DFT results

With r2SCAN+rVV10, we obtain for triclinic C6H10N4O in P-1 an energy separation between the two highest valence bands of 0.09 eV.

With DFT-r2SCAN, we obtain for orthorhombic Mo2YKO8 in Pbcn an energy separation between the two highest valence bands of 0.00 eV.

With DFT-r2SCAN, we obtain for high-temperature cubic KClO4 an energy separation between the two highest valence bands of 0.00 eV.

With r2SCAN+rVV10, we obtain for Fr5HBr4 in I4/mmm an energy separation between the two highest valence bands of 1.86 eV.

Calculations on Zn2TeSe in Cm with r2SCAN+rVV10 yield an energy separation between the two highest valence bands of 0.06 eV.

Calculations on triclinic ordered KSbSe1.5S0.5 in P1 with r2SCAN+rVV10 yield an energy separation between the two highest valence bands of 0.39 eV.

With DFT-r2SCAN, we obtain for NdMoO4Br in P-1 an energy separation between the two highest valence bands of 0.53 eV.

Calculations on monoclinic Cu2SiSe3 in Cc with DFT-r2SCAN yield an energy separation between the two highest valence bands of 0.07 eV.

Calculations on cubic GaAuHf in F-43m with DFT-r2SCAN yield an energy separation between the two highest valence bands of 0.00 eV.

Calculations on monoclinic AgPS2 in C2/c with DFT-r2SCAN yield an energy separation between the two highest valence bands of 0.13 eV.

With r2SCAN+rVV10, we obtain for monoclinic C2H4N4 in Cc an energy separation between the two highest valence bands of 0.03 eV.

With DFT-r2SCAN, we obtain for K2BiPaO6 in Fm-3m an energy separation between the two highest valence bands of 0.00 eV.

Calculations on orthorhombic GaSr2KO4 in Cmcm with DFT-r2SCAN yield an energy separation between the two highest valence bands of 0.00 eV.

Calculations on monoclinic Be3As2O8 in C2/c with DFT-r2SCAN yield an energy separation between the two highest valence bands of 0.00 eV.

Calculations on orthorhombic BaBr2 in Pnma with r2SCAN+rVV10 yield an energy separation between the two highest valence bands of 0.00 eV.

Calculations on tetragonal ZnTl3Br5 in I4/mcm with r2SCAN+rVV10 yield an energy separation between the two highest valence bands of 0.00 eV.

Calculations on tetragonal MgAgAsO4 in I-4 with DFT-r2SCAN yield an energy separation between the two highest valence bands of 0.44 eV.

With DFT-r2SCAN, we obtain for trigonal ScCu2YO4 in P-3m1 an energy separation between the two highest valence bands of 0.00 eV.

With r2SCAN+rVV10, we obtain for monoclinic C6H4BCl3N2Se in C2/m an energy separation between the two highest valence bands of 0.49 eV.

Calculations on rhombohedral Cs8OCl3F3 in R-3m with r2SCAN+rVV10 yield an energy separation between the two highest valence bands of 0.00 eV.

With r2SCAN+rVV10, we obtain for cubic Cs2B12Cl12 in Fm-3 an energy separation between the two highest valence bands of 0.00 eV.

Calculations on moschelite (HgI) with r2SCAN+rVV10 yield an energy separation between the two highest valence bands of 0.17 eV.

With r2SCAN+rVV10, we obtain for orthorhombic H3OCdCl3 in Pnma an energy separation between the two highest valence bands of 0.00 eV.

With DFT-r2SCAN, we obtain for trigonal V2AcCs3O8 in P-3m1 an energy separation between the two highest valence bands of 0.00 eV.